{"formula": "LiAg3Cl4", "sg": "P-43m", "xc": "GFN1-xTB (tight binding)", "min. optical phonon freq. at Γ (imag. as negative) [1/cm]": 39.15}